First-principles data

* the reaction CH3CH2I* → CH2CH2I* + H* on Mo(110) precovered with 2.3 (Cp) per nm², 1.75 nm² cell: optB88-vdW//rev-vdW-DF2 (remark: the same calculation in rev-vdW-DF2 missed its lab check on clean surfaces' barriers; the saddle is mainly another motion than the bond's breaking; further bonds break past the saddle; the top lies below the separated reactants or products) activation energy (Ea) relative to the adsorbed reactant state 0.10 eV
* HfZrO4 [Pc], Ta on Hf's site next to Y on Hf's site, polar orthorhombic phase, Hf and Zr in alternate (001) planes, charge +1, spin 1/2, about C1 symmetry, nucleus: O with 2 Hf at 2.12 to 2.21 Å, 1 Zr at 2.28 Å and 1 O at 2.33 Å, with the most spin: DFT-HSE06 (remark: a lower, rearranged state exists) a_iso(¹⁷O) -55.1 MHz, axial component of the ¹⁷O hyperfine tensor, (A∥ − A_iso)/2 -89.5 MHz, ¹⁷O NQCC -9.00 MHz, ηQ 0.04, spin density integrated over the atom's Voronoi cell 0.566 electrons, net s-electron spin within the atom's projector augmented-wave sphere 0.011 electrons